crystal; symmetry; case; functional; result
NbWCN; P3m1; -; DFT (r2SCAN); density of electronic states g(E) within roughly 0.2 eV on either side of the Fermi level 0.432 states/eV per atom
Ti2HfMoC4; C2/m; ε_biax = -0.75% in the (001) plane; hybrid DFT (HSE06); "density of electronic states g(E) within roughly 0.2 eV on either side of the Fermi level 0.259 states/eV per atom; energy relative to the unstrained structure 2.414 meV atom⁻¹; average in-plane normal stress (+ tensile, − compressive) -5.090 GPa"
Mg6BiSbN; F-43m; ε_biax = +1% in the (001) plane; SG4; "density of electronic states g(E) within roughly 0.2 eV on either side of the Fermi level 0.397 states/eV per atom; energy relative to the unstrained structure 0.469 meV atom⁻¹; average in-plane normal stress (+ tensile, − compressive) 0.337 GPa"
LaTiFe2Ge2; P-3m1; -; WC; density of electronic states g(E) within roughly 0.2 eV on either side of the Fermi level 0.698 states/eV per atom